Task: estimate the HSE06 result for Rb2Li4Br5Cl (C2).
Answer: ΔEf -1.82 eV atom⁻¹

Task: estimate the r2SCAN result for tetragonal AcOBr (actinium oxybromide) (P4/nmm).
Answer: ΔEf -3.37 eV atom⁻¹

Task: estimate the SCAN+rVV10 result for tetragonal YNbO4 (I41/a) (remark: doubtful: it includes the strain energy of another functional's geometry).
Answer: ΔEf -3.60 eV atom⁻¹

Task: estimate the HSE06 result for monoclinic HgAg₂SiOTe₂Se (Cm).
Answer: ΔEf -0.48 eV atom⁻¹

Task: estimate the MACE-MPA-0 (machine-learned potential) result for monoclinic HfZrO₄ (HZO) (Pc).
Answer: ΔEf -3.61 eV atom⁻¹

Q: What does LDA give for monoclinic AgYS₂ (P2/m) (remark: doubtful: it includes the strain energy of another functional's geometry)?
A: The ΔEf is -1.44 eV atom⁻¹.

Task: estimate the AM05 result for orthorhombic Ag₂ClBr (Fmm2) (remark: doubtful: it includes the strain energy of another functional's geometry).
Answer: ΔEf -0.34 eV atom⁻¹

Q: What does AM05 give for tetragonal Li₂AgAsTe₄ (I4̄2m) (remark: doubtful: it includes the strain energy of another functional's geometry)?
A: The ΔEf is -0.22 eV atom⁻¹.

Q: What does PET-OMat-S (machine-learned potential) give for hexagonal CoRu₄Mo (P6̄m2)?
A: The ΔEf is 0.09 eV atom⁻¹.

Q: What does MS0 give for hexagonal AlNb₁₂Si₅C₆ (P6̄2m)?
A: The ΔEf is -0.48 eV atom⁻¹.

Task: estimate the PBEsol+D3(BJ) result for monoclinic GaAlNa₂P₂H₂ (Cm) (remark: doubtful: it includes the strain energy of another functional's geometry).
Answer: ΔEf -0.39 eV atom⁻¹

Q: What does WC give for orthorhombic bismuth metasilicate (Cmc2₁) (remark: doubtful: it includes the strain energy of another functional's geometry)?
A: The ΔEf is -1.89 eV atom⁻¹.

Q: What does LDA give for monoclinic CuBaSbSe₃ (P2₁/m) (remark: doubtful: it includes the strain energy of another functional's geometry)?
A: The ΔEf is -0.83 eV atom⁻¹.

Task: estimate the PBEsol result for tetragonal Fe₂CaSiP (I4mm).
Answer: ΔEf -0.76 eV atom⁻¹

Task: estimate the r2SCAN result for SrPdGa2 (R-3m) (remark: doubtful: it includes the strain energy of another functional's geometry).
Answer: ΔEf -0.62 eV atom⁻¹

Q: What does r2SCAN give for monoclinic NiCu₂Co₂ (C2/m)?
A: The ΔEf is 0.10 eV atom⁻¹.

Task: estimate the r²SCAN+SOC result for WGe2 (I4/mmm).
Answer: ΔEf 0.15 eV atom⁻¹

Task: estimate the PBEsol result for tetragonal Co₉GdSi₂ (I4₁/amd).
Answer: ΔEf -0.34 eV atom⁻¹

Task: estimate the r²SCAN+rVV10 result for monoclinic PtMnSe₄ (P2/m).
Answer: ΔEf -0.54 eV atom⁻¹

Q: What does MACE-MPA-0 (machine-learned potential) give for monoclinic NbZr₂Se₆ (C2/m) (remark: doubtful: it includes the strain energy of another functional's geometry)?
A: The ΔEf is -1.12 eV atom⁻¹.

Q: What does HSE06 give for hexagonal GaPt₂La (P6₃/mmc) (remark: doubtful: it includes the strain energy of another functional's geometry)?
A: The ΔEf is -1.15 eV atom⁻¹.

Q: What does HSE06 give for monoclinic IrCaB (C2/m) (remark: doubtful: it includes the strain energy of another functional's geometry)?
A: The ΔEf is -0.59 eV atom⁻¹.

Q: What does r²SCAN+rVV10 give for GeBi2S2Te2 (R3m)?
A: The ΔEf is -0.26 eV atom⁻¹.

Q: What does LAK give for orthorhombic MgB₇ (magnesium heptaboride) (Imma) (remark: doubtful: it includes the strain energy of another functional's geometry)?
A: The ΔEf is -0.14 eV atom⁻¹.

Task: estimate the SevenNet-0+D3(BJ) (machine-learned potential) result for RbSe (P-62m).
Answer: ΔEf -0.98 eV atom⁻¹

Q: What does optPBE-vdW give for hexagonal RbNiBr₃ (rubidium nickel tribromide) (P6₃/mmc) (remark: not the ground state; doubtful: it includes the strain energy of another functional's geometry)?
A: The ΔEf is -1.22 eV atom⁻¹.

Q: What does PBEsol give for orthorhombic PdNi₂CoZr₂Ge₃ (Amm2)?
A: The ΔEf is -0.66 eV atom⁻¹.

Task: estimate the MS0 result for orthorhombic In₂Te (Cmcm) (remark: doubtful: it includes the strain energy of another functional's geometry).
Answer: ΔEf -0.16 eV atom⁻¹
Measurements on In2Te (orthorhombic, Pnnm) find a formation enthalpy of -79.9 kJ/mol (298 K).

Task: estimate the MS1 result for monoclinic Ni₆Pt₃Pd (Pm) (remark: doubtful: it includes the strain energy of another functional's geometry).
Answer: ΔEf -0.14 eV atom⁻¹

Q: What does SevenNet-0 (machine-learned potential) give for TlGaSe2 (I4/mcm)?
A: The ΔEf is -0.58 eV atom⁻¹.

Task: estimate the HSE06 result for orthorhombic Mo₄N₃ (Imm2).
Answer: ΔEf -0.36 eV atom⁻¹

Task: estimate the BEEF-vdW result for monoclinic La₄H₈BrCl₃ (Pm).
Answer: ΔEf -1.24 eV atom⁻¹